DFT results

bilayer with ZnPS$_3$ on top of WSi$_2$N$_4$
functional: r²SCAN+rVV10 with HSE06 band edges
band offset CBM(top layer) − CBM(bottom layer): -0.376 eV

WSe2 on BiOI
functional: r²SCAN+rVV10 with HSE06 band edges
band offset CBM(top layer) − CBM(bottom layer): 1.268 eV

GeI2 on SnS
functional: r²SCAN+rVV10 with HSE06 band edges
band offset CBM(top layer) − CBM(bottom layer): -0.651 eV

bilayer with MoSSe on top of SnS$_2$
functional: r²SCAN+rVV10 with HSE06 band edges
band offset CBM(top layer) − CBM(bottom layer): 1.243 eV

bilayer with HfS$_2$ on top of SnSe
functional: r²SCAN+rVV10 with HSE06 band edges
remark: unreliable, as it has next to no gap
band offset CBM(top layer) − CBM(bottom layer): -1.166 eV

bilayer with MoTeSe on top of CdPSe$_3$
functional: r²SCAN+rVV10 with HSE06 band edges
band offset CBM(top layer) − CBM(bottom layer): -0.284 eV

WSeS on phosphorene
functional: r²SCAN+rVV10 with HSE06 band edges
band offset CBM(top layer) − CBM(bottom layer): -0.174 eV

bilayer with GeH on top of HfSe$_2$
functional: r²SCAN+rVV10 with HSE06 band edges
remark: unreliable, as it has next to no gap
band offset CBM(top layer) − CBM(bottom layer): 1.538 eV

bilayer with PdSe$_2$ on top of PtSSe
functional: r²SCAN+rVV10 with HSE06 band edges
band offset CBM(top layer) − CBM(bottom layer): 0.175 eV

ZrSeS on WSSe
functional: r²SCAN+rVV10 with HSE06 band edges
band offset CBM(top layer) − CBM(bottom layer): -1.515 eV

bilayer with PtSe$_2$ on top of WS$_2$
functional: r²SCAN+rVV10 with HSE06 band edges
band offset CBM(top layer) − CBM(bottom layer): -0.310 eV

bilayer with WSSe on top of MoSeS
functional: r²SCAN+rVV10 with HSE06 band edges
band offset CBM(top layer) − CBM(bottom layer): 1.005 eV